formula, space group, method, remark, result
monoclinic WGaS4, "C2/m, #12", r2SCAN, "doubtful: differences from other cells or methods may come from unequal k-meshes, smearings or other settings", maximum phonon frequency at Γ (simulation cell) 456.3 1/cm
tetragonal AuBGeO4, "I-4, #82", HLE17, -, calculated band-gap energy 1.76 eV